First-principles data

single ruthenium atom on the (111) face of copper by r²SCAN+rVV10 => d(ad–Cu), shortest, most stable site 2.43 Å, height h at the preferred adsorption site, above the top atom of the clean surface 1.88 Å, net Bader charge at the lowest-energy adsorption site 0.10 e, absolute Hirshfeld spin moment of the adatom at its most stable site 2.62 μB, hcp versus fcc hollow energy difference, hcp minus fcc 0.010 eV